| Formula | System | Functional | Remark | O 1s XPS binding energy shift (initial-state approximation) referenced to the mean of all O sites in the defect-free film [eV] | O 1s binding energy shift in the initial-state approximation, relative to the same atom without the defect [eV] |
|---|---|---|---|---|---|
| amorphous InGaZnO4 | O atom (bonded to 1 In, 1 Ga and 1 Zn; 2.23 Å from the defect) at an O vacancy holding one H (charge -1; as H on metal; the missing O was bonded to 1 In, 1 Ga and 1 Zn; nearest metals Ga at 1.4 Å, In at 1.7 Å, Zn at 2.2 Å, Zn at 3.3 Å and In at 3.5 Å) | DFT (r2SCAN) | not checked against measurements; a learned potential made the glass; metals trap two of the electrons, and in HSE06 such forms are almost never as stable as charge +1; without the cell's charged background, about 0.2 eV higher per unit of positive charge; with the core hole its sign may differ | -0.65 | -0.20 |